{"formula": "hydroxyl-terminated α-Al2O3(0001) (bridging OH, 15.3 nm⁻²)", "case": "ordered monolayer of the silanetriol C18H40O3Si (O-H* + R-Si(OH)3 → O-Si(OH)2R* + H2O, R = octadecyl), 3.41 molecules/nm², 2 per cell", "xc": "rev-vdW-DF2", "remark": "this kind of calculation missed its lab check; such tilts were far too large; the silanes aren't cross-linked", "avg. tail tilt vs. surface normal [degrees]": 51}
{"formula": "clean (110) facet of W", "case": "reaction [C5H14NSi]* + Hf(MeCp)2Me(OMe) → Me* + [C5H14NSi]Hf(MeCp)2(OMe)* (Hf(MeCp)2Me(OMe) = methoxo(methyl)bis(methylcyclopentadienyl)hafnium) at a full inhibitor layer of (dimethylamino)trimethylsilane (bound by SiMe3(NMe2) → SiC5H14N* + ½ H2; 2.0 per nm²), A = 1.48 nm² per cell", "xc": "r²SCAN+rVV10", "remark": "not checked against measurements; other bonds change too", "adsorbed-product state energy with respect to the isolated reactants [eV]": -0.05}
{"formula": "hydrolysis of the B–F bond in [B(OH)F2–F]⁻ by H2O in aqueous solution", "case": "3 further explicit waters, in pure water, dissociative path", "xc": "ωB97M-V/SMD//B3LYP-D4", "remark": "this method missed its lab check; no saddle was found, so a constrained structure stands in for it", "Gibbs energy of the first transition state relative to the separated reactants (B-F breaks, 25 °C) [kJ/mol]": 91.2}
{"formula": "polar o-HfO2 with 3.12% of the cations replaced by Co and 1.56% of the O sites left vacant as compensation", "case": "stress-free, Hf31CoO63 SQS supercell, one configuration", "xc": "HSE06", "remark": "not checked against measurements", "unit-cell dimension a [Å]": 5.238, "lattice constant b [Å]": 5.032, "c [Å]": 5.072}
{"formula": "amorphous mixed oxide of indium, gallium and zinc in the atomic proportions 5:1:6", "case": "Zn atom (neighbours O at 1.95, 1.96 and 2.06 Å; H at 1.69 Å; nearest metal Zn at 2.74 Å; 1.69 Å from the defect) at an O vacancy holding one H (charge +1; as H on metal; the missing O was bonded to 2 In and 2 Zn; nearest metals Zn at 2.2 Å, In at 2.2 Å, Zn at 2.6 Å, Zn at 2.6 Å and In at 2.7 Å)", "xc": "HSE06 ΔSCF on r²SCAN geometries", "remark": "not checked against measurements; a learned potential made the glass; without the cell's charged background, about 0.2 eV higher per unit of positive charge", "core-electron binding energy shift ΔCEBE of Zn 2p from the Zn mean in the defect-free film [eV]": 0.30}
{"formula": "the gas-phase dissociation FeOBr⁺ → FeBr + O⁺", "xc": "ωB97M-V//ωB97X-D3(BJ)", "remark": "not checked against measurements; the double hybrid and the other functionals disagree; a ground state's spin is unsure", "E_diss at 0 K [eV]": 7.96}
{"formula": "B2 PdBe", "xc": "r2SCAN", "remark": "not checked against measurements; the lattice has imaginary phonons at 295 K in one or more functionals", "total Fermi surface area, summed over both spins [Å⁻²]": 38.4, "mean Fermi velocity vF [×10⁵ m/s]": 8.67, "Fermi-level DOS per atom [states/(eV atom)]": 0.514}
{"formula": "(-111)-oriented monoclinic HfO2 after surface hydroxylation (2.3 × 10¹⁴ terminal and 2.3 × 10¹⁴ bridging OH groups/cm²)", "case": "surface O atom (bonded to 2 Hf, and to Hf of the adsorbate; 0.6 Å below the adsorbate-free surface's top heavy atom) beside the adsorbed product of the step O-HfBr3* + H2O → O-HfBr2(OH)* + HBr (earlier: HfBr4 binds at O-H and loses Br as HBr), adsorbed at a surface density of 0.76 × 10¹⁴ per cm²", "xc": "r²SCAN+rVV10", "remark": "the product may have lower forms", "min. O-Hf bond distance [Å]": 2.13, "largest bond length d(O–Hf) [Å]": 2.24, "d(O–Hf_ads) [Å]": 2.00}
{"formula": "Ni", "sg": "Fm-3m", "case": "solute Ag on the (111) surface, unreconstructed, with the A step (close-packed, with a square microfacet), on the vicinal (557) surface with terraces 12.0 Å wide, one Ag per 7.3 Å of step, with Ag as an adatom on the terrace, in an hcp hollow", "xc": "PBEsol", "height relative to the unrelaxed terrace [Å]": 2.05, "shortest silver-nickel distance [Å]": 2.53}
{"formula": "TaSi2", "sg": "P6222", "case": "Ta on Si's site paired with one Si vacancy", "xc": "RPBE + transition-state theory with r²SCAN vibrations", "remark": "the same calculation in r2SCAN missed its lab check on diffusion in compounds", "log10 of the defect diffusivity in the basal plane in cm²/s at 300 °C": -21.5}
{"formula": "beta-Ga2O3", "case": "N_i defect, charge +1, spin 1, about Cs symmetry, nucleus: O with 3 Ga at 1.84 to 1.92 Å, 2.69 Å from the atom with the most spin, mean of 2 alike", "xc": "r²SCAN on HSE06 geometries", "CQ(¹⁷O) [MHz]": 6.67, "spin density integrated over the atom's Voronoi cell [electrons]": 0.032}
{"formula": "trigonal V2N", "sg": "P-31m", "case": "cobalt diffusion via vacancies, substituting for V, as a complex with a vacant V site", "xc": "r2SCAN", "remark": "not checked against measurements; a lower path may be missing; activation energies built on it missed their lab check", "migration barrier within the (001) plane [eV]": 2.59, "upper limit on the migration energy for diffusion in all three dimensions [eV]": 2.76, "highest transition-state energy among the impurity hops, referenced to the ground-state impurity–vacancy complex [eV]": 1.57}